Calculated properties

| Compound | System | Method | Remark | Result |
|---|---|---|---|---|
| sulfur-doped cubic BN (space group F-43m), 1.56% N-site substitution, 1.3×10²¹ cm⁻³ | periodically doped with neutral impurities, r2SCAN cell parameters from before doping, excluding SOC | LAK on r²SCAN geometries | not checked against measurements | shift of the valence band edge on doping (aligned at the host's cores) 0.004 eV; spectral weight kept by the valence band edge 99 %; share of the valence band edge on S 1.9 %; shift of the conduction band edge on doping (aligned at the host's cores) -0.165 eV; spectral weight kept by the conduction band edge 98 %; share of the conduction band edge on S 5.1 % |
| diamond (space group Fd-3m) doped with 0.781 at.% substitutional silicon on carbon sites (1.4×10²¹ atoms/cm³) | periodically doped with neutral impurities, r2SCAN cell parameters from before doping, excluding SOC | r²SCAN | not checked against measurements | shift of the valence band edge on doping (aligned at the host's cores) 0.072 eV; spectral weight kept by the valence band edge 96 %; share of the valence band edge on Si 2.1 %; shift of the conduction band edge on doping (aligned at the host's cores) -0.022 eV; spectral weight kept by the conduction band edge 98 %; share of the conduction band edge on Si 2.4 % |
| CdTe (F-43m) with In on 1.56% of the Cd sites (2.3×10²⁰ cm⁻³) | periodic array of neutral dopants, at the undoped r2SCAN+rVV10 lattice, no spin-orbit coupling | TASK on r²SCAN geometries | not checked against measurements; its carriers are neither clearly free nor bound | shift of the valence band edge on doping (aligned at the host's cores) -0.008 eV; spectral weight kept by the valence band edge 100 %; share of the valence band edge on In 0.1 %; spin splitting of the valence band edge (minority minus majority) 0.005 eV |
| InGaZnO4 (R3m) with Re on 11.1% of the Zn sites (1.4×10²¹ cm⁻³) | crystal with Ga and Zn in separate layers, periodic array of neutral dopants, at the undoped r2SCAN lattice, site symmetry 1, no spin-orbit coupling | HSE06 on r²SCAN geometries | not checked against measurements; another form is close in energy, and other methods may prefer it | shift of the valence band edge on doping (aligned at the host's cores) -0.125 eV; spectral weight kept by the valence band edge 63 %; share of the valence band edge on Re 0.6 %; shift of the conduction band edge on doping (aligned at the host's cores) -0.067 eV; spectral weight kept by the conduction band edge 72 %; share of the conduction band edge on Re 9.6 % |
| 4H-SiC (P63mc) with Al on 0.781% of the C sites (3.8×10²⁰ cm⁻³) | periodic array of neutral dopants, site beside 4 Si (quasi-cubic), at the undoped r2SCAN lattice, site symmetry 3m, no spin-orbit coupling | r²SCAN | not checked against measurements; another form is close in energy, and other methods may prefer it | shift of the valence band edge on doping (aligned at the host's cores) -0.042 eV; spectral weight kept by the valence band edge 87 %; share of the valence band edge on Al 0.2 %; spin splitting of the valence band edge (minority minus majority) 0.004 eV; shift of the conduction band edge on doping (aligned at the host's cores) 0.017 eV; spectral weight kept by the conduction band edge 98 % |
| Pb-doped Si3Ge (P-4m2, 3.12% of Ge sites substituted, 3.8×10²⁰ cm⁻³) | ordered-alloy model without spin-orbit coupling, periodic arrangement of neutral dopant atoms, undoped bulk r2SCAN cell dimensions | HSE06 on r²SCAN geometries | not checked against measurements | shift of the valence band edge on doping (aligned at the host's cores) 0.034 eV; spectral weight kept by the valence band edge 97 %; share of the valence band edge on Pb 2.8 %; shift of the conduction band edge on doping (aligned at the host's cores) -0.024 eV; spectral weight kept by the conduction band edge 99 %; share of the conduction band edge on Pb 2.6 % |